First-principles data

Q: What does r2SCAN+rVV10 give for one Ca atom on free-standing monolayer 1H-MoS2 with Re in place of one Mo (at the transition state for passing through)?
A: The d_min(Ca–Mo) is 2.85 angstrom and the deformation energy, E_def, of the 2D sheet is 7.64 eV.